Computed values

crystal & space group & system & method & remark & formation energy from the elements [eV per atom] \\
\hline
C1 Cu1 N2 & Cmcm, orthorhombic & 2D sheet, 1 layer & rMS-RPBEl & doubtful: it includes the strain energy of another functional's geometry & 0.52 \\
Br2 Cl4 Cs2 Te1 & I4/mmm, tetragonal & - & rev-vdW-DF2 & - & -1.46 \\
Ba3 Sr1 & Cmcm, orthorhombic & - & r2SCAN+SOC & doubtful: it includes the strain energy of another functional's geometry & 0.00 \\
C7 Mo5 W2 & P-6m2, hexagonal & - & HSE06 & - & -0.20 \\